| formula | system | theory | remark | number of electrons transferred from the defect to the electrode (Bader) | nearest-neighbor distance of the H atom, to O [angstrom] | Q_Bader(H) [e] |
|---|---|---|---|---|---|---|
| interstitial H in a stack with an a-HfO₂ dielectric and Ru(0001) top and bottom electrodes | 4.2 Å from the electrode's outer plane at interface 1, in the amorphous HfO2, 10.5×10¹³ per cm² | HSE06 | one site in one model; another charge is nearly as low; run without spin | 0.39 | 0.970 | 0.60 |